Calculated properties

Crystal; Theory; Remark; Result
silicon aluminum strontium oxynitride glass (Si0.58Al0.33Sr0.09O0.698N0.698); r2SCAN+rVV10; a learned potential made the glass; "harmonic vibrational heat capacity per unit mass at 100 K 0.206 kJ/(kg K); harmonic vibrational heat capacity per unit mass at 150 K 0.349 kJ/(kg K); harmonic vibrational heat capacity per unit mass at 200 K 0.476 kJ/(kg K); harmonic vibrational heat capacity per unit mass at 250 K 0.583 kJ/(kg K); harmonic vibrational heat capacity per unit mass at 300 K 0.672 kJ/(kg K); harmonic vibrational heat capacity per unit mass at 400 K 0.802 kJ/(kg K)"
amorphous Fe74B18Co5Nb2Cu1; DFT (r2SCAN); "a learned potential made the glass; some cells are partly ordered"; "harmonic vibrational heat capacity per unit mass at 500 K 0.484 kJ/(kg K); harmonic vibrational heat capacity per unit mass at 600 K 0.492 kJ/(kg K)"
Bi0.68Nb0.2Ti0.12O1.76 glass; r2SCAN+rVV10; a learned potential made the glass; "harmonic vibrational heat capacity per unit mass at 100 K 0.147 kJ/(kg K); harmonic vibrational heat capacity per unit mass at 150 K 0.200 kJ/(kg K); harmonic vibrational heat capacity per unit mass at 200 K 0.238 kJ/(kg K); harmonic vibrational heat capacity per unit mass at 250 K 0.266 kJ/(kg K); harmonic vibrational heat capacity per unit mass at 300 K 0.286 kJ/(kg K); harmonic vibrational heat capacity per unit mass at 400 K 0.311 kJ/(kg K)"
amorphous Fe59Co23B12Al6; DFT (r2SCAN); a learned potential made the glass; "harmonic vibrational heat capacity per unit mass at 500 K 0.483 kJ/(kg K); harmonic vibrational heat capacity per unit mass at 600 K 0.489 kJ/(kg K)"
silicon aluminum oxynitride glass (Si0.54Al0.46O0.867N0.602); r2SCAN+rVV10; a learned potential made the glass; "harmonic vibrational heat capacity per unit mass at 100 K 0.208 kJ/(kg K); harmonic vibrational heat capacity per unit mass at 150 K 0.369 kJ/(kg K); harmonic vibrational heat capacity per unit mass at 200 K 0.514 kJ/(kg K); harmonic vibrational heat capacity per unit mass at 250 K 0.637 kJ/(kg K); harmonic vibrational heat capacity per unit mass at 300 K 0.738 kJ/(kg K); harmonic vibrational heat capacity per unit mass at 400 K 0.887 kJ/(kg K)"
glassy Co0.72P0.19B0.09; DFT (r2SCAN); a learned potential made the glass; "harmonic vibrational heat capacity per unit mass at 100 K 0.231 kJ/(kg K); harmonic vibrational heat capacity per unit mass at 150 K 0.327 kJ/(kg K); harmonic vibrational heat capacity per unit mass at 200 K 0.384 kJ/(kg K); harmonic vibrational heat capacity per unit mass at 250 K 0.419 kJ/(kg K); harmonic vibrational heat capacity per unit mass at 300 K 0.442 kJ/(kg K); harmonic vibrational heat capacity per unit mass at 400 K 0.467 kJ/(kg K)"
amorphous Hf73Ti27 oxide; r2SCAN+rVV10; a learned potential made the glass; "harmonic vibrational heat capacity per unit mass at 500 K 0.379 kJ/(kg K); harmonic vibrational heat capacity per unit mass at 600 K 0.393 kJ/(kg K)"
Se0.57Si0.43 glass; r2SCAN+rVV10; a learned potential made the glass; "harmonic vibrational heat capacity per unit mass at 100 K 0.230 kJ/(kg K); harmonic vibrational heat capacity per unit mass at 150 K 0.294 kJ/(kg K); harmonic vibrational heat capacity per unit mass at 200 K 0.337 kJ/(kg K); harmonic vibrational heat capacity per unit mass at 250 K 0.365 kJ/(kg K); harmonic vibrational heat capacity per unit mass at 300 K 0.383 kJ/(kg K); harmonic vibrational heat capacity per unit mass at 400 K 0.404 kJ/(kg K)"
amorphous Si68Y20Al12 oxynitride with 60% N; r2SCAN+rVV10; a learned potential made the glass; "harmonic vibrational heat capacity per unit mass at 500 K 0.794 kJ/(kg K); harmonic vibrational heat capacity per unit mass at 600 K 0.843 kJ/(kg K)"
SiB glass (atomic ratio Si:B = 60:40, 1.956 g/cc); r2SCAN+rVV10; a learned potential made the glass; "harmonic vibrational heat capacity per unit mass at 500 K 1.03 kJ/(kg K); harmonic vibrational heat capacity per unit mass at 600 K 1.07 kJ/(kg K)"
Si-N glass (14 at.% N, balance Si, 2.344 g/cc); r2SCAN+rVV10; a learned potential made the glass; "harmonic vibrational heat capacity per unit mass at 500 K 0.854 kJ/(kg K); harmonic vibrational heat capacity per unit mass at 600 K 0.882 kJ/(kg K)"
amorphous Si85O9H6 at 2.171 g/cm³; r2SCAN+rVV10; a learned potential made the glass; "harmonic vibrational heat capacity per unit mass at 100 K 0.305 kJ/(kg K); harmonic vibrational heat capacity per unit mass at 150 K 0.475 kJ/(kg K); harmonic vibrational heat capacity per unit mass at 200 K 0.602 kJ/(kg K); harmonic vibrational heat capacity per unit mass at 250 K 0.690 kJ/(kg K); harmonic vibrational heat capacity per unit mass at 300 K 0.752 kJ/(kg K); harmonic vibrational heat capacity per unit mass at 400 K 0.829 kJ/(kg K)"
amorphous Sb16Ge14Se53Te17; r2SCAN+rVV10; a learned potential made the glass; "harmonic vibrational heat capacity per unit mass at 100 K 0.197 kJ/(kg K); harmonic vibrational heat capacity per unit mass at 150 K 0.229 kJ/(kg K); harmonic vibrational heat capacity per unit mass at 200 K 0.244 kJ/(kg K); harmonic vibrational heat capacity per unit mass at 250 K 0.252 kJ/(kg K); harmonic vibrational heat capacity per unit mass at 300 K 0.256 kJ/(kg K); harmonic vibrational heat capacity per unit mass at 400 K 0.261 kJ/(kg K)"
Hf0.85Y0.15O1.93 glass; r2SCAN+rVV10; a learned potential made the glass; "harmonic vibrational heat capacity per unit mass at 100 K 0.121 kJ/(kg K); harmonic vibrational heat capacity per unit mass at 150 K 0.180 kJ/(kg K); harmonic vibrational heat capacity per unit mass at 200 K 0.226 kJ/(kg K); harmonic vibrational heat capacity per unit mass at 250 K 0.260 kJ/(kg K); harmonic vibrational heat capacity per unit mass at 300 K 0.284 kJ/(kg K); harmonic vibrational heat capacity per unit mass at 400 K 0.316 kJ/(kg K)"
Al0.67Zr0.27Nb0.06O1.7 glass; r2SCAN+rVV10; a learned potential made the glass; "harmonic vibrational heat capacity per unit mass at 500 K 0.762 kJ/(kg K); harmonic vibrational heat capacity per unit mass at 600 K 0.797 kJ/(kg K)"
Si0.71Sr0.19La0.1O1.76 glass; r2SCAN+rVV10; a learned potential made the glass; "harmonic vibrational heat capacity per unit mass at 500 K 0.715 kJ/(kg K); harmonic vibrational heat capacity per unit mass at 600 K 0.755 kJ/(kg K)"
hafnium zirconium aluminum oxynitride glass (Hf0.5Zr0.34Al0.16O1.326N0.396); r2SCAN+rVV10; a learned potential made the glass; "harmonic vibrational heat capacity per unit mass at 100 K 0.132 kJ/(kg K); harmonic vibrational heat capacity per unit mass at 150 K 0.202 kJ/(kg K); harmonic vibrational heat capacity per unit mass at 200 K 0.258 kJ/(kg K); harmonic vibrational heat capacity per unit mass at 250 K 0.301 kJ/(kg K); harmonic vibrational heat capacity per unit mass at 300 K 0.333 kJ/(kg K); harmonic vibrational heat capacity per unit mass at 400 K 0.374 kJ/(kg K)"
boron-carbon-hydrogen glass (37 at.% B, 31 at.% C and 32 at.% H, 2.208 g/cc); r2SCAN+rVV10; "a learned potential made the glass; the glass is under strong stress"; "harmonic vibrational heat capacity per unit mass at 500 K 1.78 kJ/(kg K); harmonic vibrational heat capacity per unit mass at 600 K 2.01 kJ/(kg K)"
amorphous Zn52Al25Ge15In8 oxide; r2SCAN+rVV10; a learned potential made the glass; "harmonic vibrational heat capacity per unit mass at 500 K 0.623 kJ/(kg K); harmonic vibrational heat capacity per unit mass at 600 K 0.645 kJ/(kg K)"
Ga0.42Si0.3W0.2In0.08O1.95 glass; r2SCAN+rVV10; "a learned potential made the glass; the cells have voids"; "harmonic vibrational heat capacity per unit mass at 500 K 0.542 kJ/(kg K); harmonic vibrational heat capacity per unit mass at 600 K 0.567 kJ/(kg K)"
Ge0.31Se0.25Sb0.23Te0.21 glass; r2SCAN+rVV10; a learned potential made the glass; "harmonic vibrational heat capacity per unit mass at 500 K 0.254 kJ/(kg K); harmonic vibrational heat capacity per unit mass at 600 K 0.255 kJ/(kg K)"
a-Si–La–O–N (27.5 at.% Si, 13.5 at.% La, 26.6 at.% O and 32.5 at.% N); r2SCAN+rVV10; a learned potential made the glass; "harmonic vibrational heat capacity per unit mass at 100 K 0.174 kJ/(kg K); harmonic vibrational heat capacity per unit mass at 150 K 0.264 kJ/(kg K); harmonic vibrational heat capacity per unit mass at 200 K 0.341 kJ/(kg K); harmonic vibrational heat capacity per unit mass at 250 K 0.405 kJ/(kg K); harmonic vibrational heat capacity per unit mass at 300 K 0.457 kJ/(kg K); harmonic vibrational heat capacity per unit mass at 400 K 0.532 kJ/(kg K)"
silicon-hydrogen glass (73 at.% Si and 27 at.% H, 2.090 g/cc); r2SCAN+rVV10; a learned potential made the glass; "harmonic vibrational heat capacity per unit mass at 500 K 0.983 kJ/(kg K); harmonic vibrational heat capacity per unit mass at 600 K 1.02 kJ/(kg K)"
amorphous Hf65Sc35 oxynitride with 50% N; r2SCAN+rVV10; a learned potential made the glass; "harmonic vibrational heat capacity per unit mass at 500 K 0.356 kJ/(kg K); harmonic vibrational heat capacity per unit mass at 600 K 0.368 kJ/(kg K)"
silicon magnesium oxynitride glass (Si0.63Mg0.37O0.992N0.425); r2SCAN+rVV10; a learned potential made the glass; "harmonic vibrational heat capacity per unit mass at 100 K 0.245 kJ/(kg K); harmonic vibrational heat capacity per unit mass at 150 K 0.414 kJ/(kg K); harmonic vibrational heat capacity per unit mass at 200 K 0.558 kJ/(kg K); harmonic vibrational heat capacity per unit mass at 250 K 0.677 kJ/(kg K); harmonic vibrational heat capacity per unit mass at 300 K 0.773 kJ/(kg K); harmonic vibrational heat capacity per unit mass at 400 K 0.914 kJ/(kg K)"
Zn0.56Si0.3Sn0.14O1.44 glass; r2SCAN+rVV10; a learned potential made the glass; "harmonic vibrational heat capacity per unit mass at 500 K 0.621 kJ/(kg K); harmonic vibrational heat capacity per unit mass at 600 K 0.647 kJ/(kg K)"
Sn0.73Al0.27O1.87 glass; r2SCAN+rVV10; a learned potential made the glass; "harmonic vibrational heat capacity per unit mass at 100 K 0.159 kJ/(kg K); harmonic vibrational heat capacity per unit mass at 150 K 0.248 kJ/(kg K); harmonic vibrational heat capacity per unit mass at 200 K 0.320 kJ/(kg K); harmonic vibrational heat capacity per unit mass at 250 K 0.377 kJ/(kg K); harmonic vibrational heat capacity per unit mass at 300 K 0.419 kJ/(kg K); harmonic vibrational heat capacity per unit mass at 400 K 0.474 kJ/(kg K)"
amorphous Nb35Ti7Te58 oxide; r2SCAN+rVV10; a learned potential made the glass; "harmonic vibrational heat capacity per unit mass at 100 K 0.187 kJ/(kg K); harmonic vibrational heat capacity per unit mass at 150 K 0.271 kJ/(kg K); harmonic vibrational heat capacity per unit mass at 200 K 0.334 kJ/(kg K); harmonic vibrational heat capacity per unit mass at 250 K 0.382 kJ/(kg K); harmonic vibrational heat capacity per unit mass at 300 K 0.416 kJ/(kg K); harmonic vibrational heat capacity per unit mass at 400 K 0.462 kJ/(kg K)"
Hf0.6Y0.34Si0.06O1.83 glass; r2SCAN+rVV10; a learned potential made the glass; "harmonic vibrational heat capacity per unit mass at 100 K 0.135 kJ/(kg K); harmonic vibrational heat capacity per unit mass at 150 K 0.202 kJ/(kg K); harmonic vibrational heat capacity per unit mass at 200 K 0.253 kJ/(kg K); harmonic vibrational heat capacity per unit mass at 250 K 0.292 kJ/(kg K); harmonic vibrational heat capacity per unit mass at 300 K 0.319 kJ/(kg K); harmonic vibrational heat capacity per unit mass at 400 K 0.355 kJ/(kg K)"
aluminum silicon hafnium zirconium oxynitride glass (Al0.39Si0.31Hf0.21Zr0.09O0.722N0.722); r2SCAN+rVV10; a learned potential made the glass; "harmonic vibrational heat capacity per unit mass at 100 K 0.149 kJ/(kg K); harmonic vibrational heat capacity per unit mass at 150 K 0.246 kJ/(kg K); harmonic vibrational heat capacity per unit mass at 200 K 0.331 kJ/(kg K); harmonic vibrational heat capacity per unit mass at 250 K 0.401 kJ/(kg K); harmonic vibrational heat capacity per unit mass at 300 K 0.457 kJ/(kg K); harmonic vibrational heat capacity per unit mass at 400 K 0.535 kJ/(kg K)"
InGaZnOx glass (In:Ga:Zn = 61:32:7); r2SCAN+rVV10; a learned potential made the glass; "harmonic vibrational heat capacity per unit mass at 100 K 0.179 kJ/(kg K); harmonic vibrational heat capacity per unit mass at 150 K 0.259 kJ/(kg K); harmonic vibrational heat capacity per unit mass at 200 K 0.320 kJ/(kg K); harmonic vibrational heat capacity per unit mass at 250 K 0.365 kJ/(kg K); harmonic vibrational heat capacity per unit mass at 300 K 0.398 kJ/(kg K); harmonic vibrational heat capacity per unit mass at 400 K 0.439 kJ/(kg K)"
Hf0.68Si0.32Ox glass; r2SCAN+rVV10; a learned potential made the glass; "harmonic vibrational heat capacity per unit mass at 500 K 0.395 kJ/(kg K); harmonic vibrational heat capacity per unit mass at 600 K 0.412 kJ/(kg K)"